Compound; Case; Method; Remark; Result
freestanding (001)-oriented antipolar Pbca ZrO₂ thin film with a thickness of 6 cation layers; indices based on a 10.1 × 5.3 × 5.1 Å unit cell, -3% in-plane biaxial strain, no adsorbates; r2SCAN+rVV10; "the same calculation in HSE06 missed its lab check; the k-mesh can miss a band edge"; bulk-referenced ionization potential (average of the two surfaces) 7.08 eV
substrate-free Hf₀.₅Zr₀.₅O₂ film with a thickness of 8 cation layers, cut parallel to the (101) plane of the polar Pca21 crystal; spontaneous polarization along c, Hf/Zr/Hf/Zr plane sequence, 1 NH₂⁻/37 Å² added to the + face, 1 H⁺/37 Å² to the − face; r2SCAN+rVV10; "the same calculation in HSE06 missed its lab check; sensitive to the arrangement of H; the k-mesh can miss a band edge"; "IP (bulk VBM, P⁺ surface) 6.52 eV; depth of the bulk valence band maximum below the vacuum level of the negative polar face 6.10 eV"
substrate-free HfO₂ film with a thickness of 3 cation layers, cut parallel to the (111) plane of the polar Pca21 crystal; c as the polar axis, unpassivated; HSE06 on r2SCAN+rVV10 geometries; "this method missed its lab check; the k-mesh can miss a band edge"; "IP (bulk VBM, P⁺ surface) 7.50 eV; depth of the bulk valence band maximum below the vacuum level of the negative polar face 8.77 eV"
freestanding (001)-oriented brookite (Pbca) TiO₂ film 7 cation layers thick; hkl relative to a 9.2 Å × 5.4 Å × 5.1 Å cell, unpassivated; r2SCAN+rVV10; "the same calculation in HSE06 missed its lab check; the k-mesh can miss a band edge"; bulk-referenced ionization potential (average of the two surfaces) 7.49 eV
free-standing wurtzite (P6_3mc) GaN(0001) slab with 2 cation layers; 2×2 supercell, 3 F⁻ adsorbed on the positive surface and as many H⁺ on the negative surface per 35 Å² cell; HSE06 on r2SCAN+rVV10 geometries; "this method missed its lab check; sensitive to the arrangement of H; the k-mesh can miss a band edge"; "IP (bulk VBM, P⁺ surface) 7.89 eV; depth of the bulk valence band maximum below the vacuum level of the negative polar face 4.89 eV"
a free-standing (11-20) film of 8 cation layers cut from wurtzite (P63mc) ZnO; bare; one-shot HSE06 on r2SCAN+rVV10 orbitals and geometries; "not checked against measurements; the k-mesh can miss a band edge"; "ionization energy averaged over both surfaces 7.31 eV; electron affinity χ (two-surface average) 4.46 eV; calculated band-gap energy (counting any surface states) 2.9 eV"